Simulation summary

cubic BiSnTi6 (space group Pm-3, #200) / DFT (r2SCAN) / formation energy: -0.26 eV atom⁻¹
tetragonal ZnCd2Hg2Se5 (space group I-4m2, #119) / r2SCAN+rVV10 / cadmium electric field gradient (V_zz): -1.35 ×10²¹ V/m² / Cd quadrupolar asymmetry parameter η_Q: 0.49 / zinc electric field gradient (V_zz): 2.54 ×10²¹ V/m² / Zn quadrupolar asymmetry parameter η_Q: 0.00 / unsigned quadrupole coupling constant (QCC) of Zn: 7.49 MHz / highest ν_NQR(Zn): 2.25 MHz
tetragonal Sn3AlAg4Sr2 (space group P-4m2, #115) / DFT (r2SCAN) / average volume of strontium atoms by Bader partitioning: 20.4 Å³ / average volume of silver atoms by Bader partitioning: 25.3 Å³ / average volume of aluminum atoms by Bader partitioning: 17.9 Å³ / average volume of tin atoms by Bader partitioning: 28.1 Å³
tetragonal InHf8 (space group I4/mmm, #139) / DFT (r2SCAN) / formation energy: -0.06 eV atom⁻¹
Sr2Pt4ZnGe3 (space group P-4m2) / DFT (r2SCAN) / bandgap calculated with spin–orbit coupling (SOC): 0.00 eV
orthorhombic GaHfGe (space group Cmcm, #63) / DFT (r2SCAN) / shear modulus: 76.2 GPa / tensile modulus: 188 GPa / Poisson's ratio (μ): 0.24 / D_calc: 10.1 g/cc / bulk modulus: 116 GPa / universal anisotropy index A^U: 0.61
tetragonal indium antimonate (space group I41md, #109) / DFT (r2SCAN) / unsigned quadrupole coupling constant (QCC) of Sb: 172 MHz / highest ν_NQR(Sb): 51.2 MHz
monoclinic PtSrP2 (space group P2/m, #10) / DFT (r2SCAN) / ε″ (interband, 3 eV): 11 / ε″ (interband, 5 eV): 7.0
monoclinic UAg2Tl2Te4 (space group C2/m, #12) / r2SCAN+rVV10 / average volume per atom: 30.8 Å³/atom
orthorhombic AlPt2Sr2Li (space group Ibam, #72) / DFT (r2SCAN) / average volume of lithium atoms by Bader partitioning: 3.6 Å³ / average volume of strontium atoms by Bader partitioning: 20.9 Å³ / average volume of platinum atoms by Bader partitioning: 42.5 Å³ / average volume of aluminum atoms by Bader partitioning: 8.3 Å³
orthorhombic C5H5NO5S (space group P212121, #19) / r2SCAN+rVV10 / m_h* (∥ a): 4.8 m_e / effective mass of holes in the c direction: 5.5 m_e / hole effective mass along the b axis: 10 m_e
orthorhombic AlGa2Ir2NiV3 (space group Amm2, #38) / DFT (r2SCAN) / DOS at the Fermi level (SOC included): 0.47 per eV per atom